formula	symmetry	case	method	result
InGeS3	#162	S-site P (P_S), in the growth that favours it most	r2SCAN+rVV10 with HSE06 band edges	formation energy in the +1 charge state with the Fermi level at the valence band maximum 1.04 eV; formation energy in the 0 charge state with the Fermi level at the valence band maximum 1.61 eV; formation energy in the -1 charge state with the Fermi level at the valence band maximum 2.44 eV
magnesium scandium chromium sulfide (Mg2ScCr3S8)	#166	(0001)-oriented surface, outermost layer a half-occupied layer of Sc, subsurface Mg, from the bulk band edges	r²SCAN	IP 5.48 eV